Calculated properties

Calculations on iodine incorporated on the sulfur sublattice (I(S)) (6-fold site) in Nb6SnS8 [P-3, No. 147] (1 out of 16) with DFT-HSE06 yield a substitutional energy of 3.66 eV.
With PET-OMat-S+D3(BJ) (machine-learned potential), we obtain for aluminum incorporated on the silicon sublattice (Al(Si)) in Hf2ZrSiC4 [P3m1, No. 156] (1 out of 4) a substitutional energy of -0.11 eV.